1. CaCdSi [P4/nmm, #129]: DFT-r2SCAN density of states within about 0.2 eV of the Fermi level 0.178 states/eV per atom, Drude plasma energy (mean over directions) 1.754 eV, Drude plasma energy (in the basal plane) 1.978 eV, Drude plasma energy (along c) 1.183 eV, resistivity times mean free path, ρλ (mean over directions) 65.75 10⁻¹⁶ Ω m², resistivity times mean free path, ρλ (in the basal plane) 56.24 10⁻¹⁶ Ω m²
2. Au2AsPSe8 [C2]: vdW-DF2 volume 30.4 Å³/atom